Calculated properties

With a learned potential, which relaxed it where DFT didn't, we obtain for Cs3Mn2F9 (P1) a volume, as a learned potential alone relaxes it of 18.59 Å³ per atom, a formation energy, as a learned potential alone relaxes it of -2.916 eV per atom and an energy above rivals, as a learned potential alone relaxes it of 48 meV per atom.
With a learned potential, which relaxed it where DFT didn't, we obtain for HgAuSBr (Pmma, #51) a volume, as a learned potential alone relaxes it of 24.73 Å³ per atom, a formation energy, as a learned potential alone relaxes it of -0.153 eV per atom and an energy above rivals, as a learned potential alone relaxes it of 136 meV per atom.